- arsenic dopant replacing germanium at site 3 of atomic plane 5 (coordinated by 3 Ge and 1 Si) at the interface between Si0.5Ge0.5 and amorphous Ti0.50(Si,Ge)0.50, sample 9: HSE06 + spin-orbit coupling segregation energy from the bulk -0.34 eV, shift of the electron barrier -0.920 eV
- interstitial B in the amorphous film of an a-Ti0.50(Si,Ge)0.50/Si0.5Ge0.5 contact (site 3, 3 Ti, 4 Ge and 1 Si neighbors, sample 16): r2SCAN (VASP, relaxed) segregation energy from the bulk 0.09 eV, shift of the electron barrier 0.02 eV, volume added by the dopant 9.91 Å³